Simulation summary

* orthorhombic copper cadmium germanium sulfide, elements: Cd and Cu: DFT (r2SCAN) lowest Cd–Cu antisite pair formation energy 0.37 eV